DFT results

PET-OMAD-S (machine-learned potential) predicts that a neutral Sb vacancy in Hf3Ti7Ga3Sb3 in P-62m (32-atom cell, from the pure elements) has a defect formation enthalpy ΔHf of 3.33 eV.

MACE-MPA-0 (machine-learned potential) gives a neutral vacant S site (Va_S) (site 2 of 6) in cadmium zinc sulfide (Cd5ZnS6) in Pm (relative to the pure elements, supercell of 24 atoms) a defect formation enthalpy ΔHf of 2.48 eV.

SevenNet-l3i5 (machine-learned potential) predicts that a neutral vacant F site (Va_F) in niobium gallium fluoride (NbGaF6) in R-3 (relative to the pure elements, supercell of 32 atoms) (remark: doubtful) has a defect formation enthalpy ΔHf of 4.32 eV.

r²SCAN predicts that a neutral Ir-on-Zn antisite (next to 4 Au, 2 Ir and 6 Zn) in IrAu2Zn5 in C2/m (32-atom cell, from the pure elements) (remark: doubtful) has a defect formation enthalpy ΔHf of 0.82 eV.